Computed values

compound, space group, functional, volume per atom [Å^3/atom]
rhombohedral yttrium gallium nitride (YGaN₂), R3̄m, PW91, 12